First-principles data

Formula & Symmetry & Case & Method & Result \\
\hline
tetragonal AlTlP2 & I-42d & - & DFT (PBEsol) & volume 23.4 Å³/atom \\
Ba4PI4Br & C2/m & - & DFT (PBEsol) & formation energy -1.84 eV/atom \\
orthorhombic NbRuIrCo & Pmmm & at a pressure of 1.5 GPa & MGGAC & density of states within about 0.2 eV of the Fermi level 0.711 states/eV per atom; mean Fermi velocity 4.472 10⁵ m/s \\
Ta2Mo2S7Se & P3m1 & - & r2SCAN+rVV10 & density of states within about 0.4 eV of the Fermi level 0.463 states/eV per atom \\
monoclinic LuScSe2O6F2 & Pm & - & HSE06 hybrid DFT & theoretical band gap 5.38 eV \\
Sn3Pb3S2Se4 & C2 & +1% biaxial strain in the (010) plane, other dimensions held & r2SCAN meta-GGA & lowest optical phonon at the zone centre (negative if imaginary) -51.99 cm⁻¹ \\
orthorhombic CdBe3SeTe3 & Amm2 & - & r2SCAN meta-GGA & lowest optical phonon at the zone centre (negative if imaginary) 49.94 cm⁻¹ \\
orthorhombic Sr4SeS2Te & Pmmm & - & PET-MAD-S 1.6 (machine-learned potential) & formation energy -2.32 eV/atom \\